DFT results

compound, symmetry, case, functional, nearest-neighbor distance averaged over all atoms [angstrom], shortest Ag–neighbor distance in the first coordination shell [angstrom], maximum distance from Ag to its first-shell neighbors [angstrom]
lithium silver carbide LiAgC2, P-6m2, "biaxially strained by +3% in the (0001) plane, cell otherwise fixed", HSE06, 1.720, 2.046, 2.046